We ran r2SCAN+rVV10 on MnCr$_2$ (No. 63) (+0.8% equibiaxial strain in (010)) and found that its density of states within about 0.2 eV of the Fermi level is 1.079 states/eV per atom, its energy relative to the unstrained cell is 2.190 meV/atom and its mean in-plane stress, positive in tension is 3.890 GPa.

When AlGaInPTe$_3$ (No. 8) is calculated with r2SCANh, the computed band gap is 1.0 eV.

We ran DD-PBE0 on K$_3$H$_2$F (No. 71) (at a pressure of 3 GPa) and found that its computed smallest direct gap is 7.299 eV.

We ran HSE06 on SiGe$_4$C (No. 156) and found that its volume is 19 Å³ per atom.